First-principles data

formula  symmetry  case  functional  remark  result
Ru5Rh3Co4  P3m1  Cu substituting for Co (next to 6 Co, 3 Rh and 3 Ru), 25% Cu  r²SCAN  -  DOS within ~0.4 eV of E_F 0.971 states/eV per atom; spin polarization near the Fermi level -13.69 %; net spin magnetic moment per cell 5.878 μ_B; maximum local spin moment 2.059 μ_B
tetragonal MnN  -  Cd_Mn defect, 1 out of 16  r²SCAN  -  DOS within ~0.4 eV of E_F 0.273 states/eV per atom; spin polarization near the Fermi level 3.46 %; net spin magnetic moment per cell 4.59 μ_B; maximum local spin moment 3.556 μ_B
CdNiF4  -  (010) film, about 10 Å thick ({110} on the underlying tetragonal axes)  HSE06  -  calculated VBM–CBM gap 4.01 eV
Sc₃ZnO  Pm-3m  N_O defect, 1 out of 7  r²SCAN  -  a-axis length 4.352 Å; average distance from the impurity site to the 6 nearest atoms 2.161 Å; relative change in volume per atom 0.405 %
Hf₂Pt₂InSb  Fdd2  -  HSE06  -  calculated maximum gap around the Fermi energy 1.188 eV; calculated E_gap (HOMO-LUMO) 1.188 eV
ZrIrNiAl  F-43m  (110) surface, 4.4 Å film  BEEF-vdW  doubtful: it includes the strain energy of another functional's geometry  surface energy per unit area 1.65 J/m2
Mn₃WO₆  R3  neutral V_O defect (site 2 of 2), calculated in a cell of 40 atoms  HSE06  -  mean outward relaxation of the nearest neighbours around the defect -0.049 Å; max. displacement of host atoms 0.172 Å
Ga2BP3  Cm  (010) surface, 16.3 Å film  HISS  doubtful: it includes the strain energy of another functional's geometry  surface energy per unit area 0.98 J/m2
corundum-type In₂O₃  R-3c  Ca_In defect, 1 out of 16  r²SCAN  -  substitution energy -0.52 eV
B2 ThSe  -  (110)-oriented surface, 5.1 Å thick layer  r²SCAN  -  average nearest-neighbor distance 3.048 Å; separation of the film's two opposite outermost atomic planes 2.496 Å; closest atom–atom distance 3.048 Å
Ti₂Rh₅Si  Pbam  -  HSE06  -  heat of formation -1.11 eV atom⁻¹
Co3RhCu4Al8  Imm2  -  PBEsol  -  heat of formation -0.49 eV atom⁻¹
BaMg5Pt2  Immm  (010) surface, 12.2 Å film  HSE12s  doubtful: it includes the strain energy of another functional's geometry  surface energy per unit area 0.72 J/m2
LuSc3Ge4  Cm  -  PET-OMat-S (machine-learned potential)  -  bulk modulus K 88 GPa
Au₅Ag₄Zn₄  P-1  neutral V_Zn defect, calculated in a cell of 26 atoms  r²SCAN  -  mean outward relaxation of the nearest neighbours around the defect -0.032 Å; max. displacement of host atoms 0.170 Å
NiAs-type PtSn  -  vanadium at the tin position, 1 out of 16  PBEsol  -  substitution energy 1.80 eV